{"compound": "InAlB2N4", "space_group": "P-6m2", "method": "rev-vdW-DF2", "formation energy [eV per atom]": 0.46}
{"compound": "ordered Cs0.5Rb0.5AuO2", "space_group": "Amm2", "method": "MACE-MPA-0+D3(BJ) (machine-learned potential)", "remark": "doubtful: it relaxed to a cell whose proportions differ from the given one's by over 8%", "formation energy [eV per atom]": -0.91}